According to r²SCAN+rVV10, P4/nmm LaCuOS(001) on Fd-3m Si(100), fit 2 has a minimum interfacial distance of 2.36 Å and an interface dipole of -1.16 eV.
According to a dielectric-dependent hybrid+SOC, the La0.5Y0.5ScO3–K0.5Ag0.5Ta0.5Nb0.5O3 heterointerface on a (001) K0.5Ag0.5TaO3 substrate (remark: this method failed a lab check: barrier for electrons) has a conduction band offset of the second layer with respect to the first layer of -2.83 eV.
According to r²SCAN+rVV10 with HSE06 band edges, the MoB(001)/SiGe(110) interface (remark: this method failed a lab check: a barrier's change between two metals on one substrate) has a Schottky barrier height for electrons of 0.327 eV and a Schottky barrier height for holes of 0.681 eV.
At the r²SCAN+rVV10 level, a film of TaMoN(001) on SrS(100) (remark: this method failed a lab check: work of separation) shows a work per unit area to separate the interface into two free surfaces of 0.777 J m-2.
At the r²SCAN+rVV10 level, a film of Ni3S2(01-12) on ZrMo2O8(001) (remark: this method failed a lab check: work of separation) shows a work per unit area to separate the interface into two free surfaces of 1.03 J m-2.
According to a dielectric-dependent hybrid+SOC, the Sr0.5Pb0.5HfO3–BaZrO3 heterointerface on a (001) BaZrO3 substrate has a valence band offset of the first layer with respect to the second layer of 0.825 eV, a calculated Eg(first layer) of 4.47 eV and a calculated Eg(second layer) of 5.16 eV.
At the r²SCAN+rVV10 with HSE06 band edges level, the HfN(100)/1L-PtS2 contact (remark: the sheet didn't stay whole; this method failed a lab check: a barrier's change between two contacts, against spectra) shows a Schottky barrier height for electrons of 1.05 eV and a Schottky barrier height for holes of 1.60 eV.
At the r²SCAN+rVV10 level, a film of SrSb2O6(11-20) on InSe(0001) [P-6m2] shows a work per unit area to separate the interface into two free surfaces of 0.276 J m-2, a minimum interfacial distance of 2.86 Å and an interface dipole of 0.282 eV.